With DFT-HSE06, we obtain for Zr3RhN in Cmcm a calculated bandgap of 0.00 eV.
With an optimally tuned hybrid with spin-orbit coupling, we obtain for NaAlTe2 in I4/mcm a calculated bandgap of 2.37 eV.